We ran DFT (PBE) on rhombohedral PbSi₆C₄Ge₃ in R3m and found that its computed band-gap energy is 0.00 eV.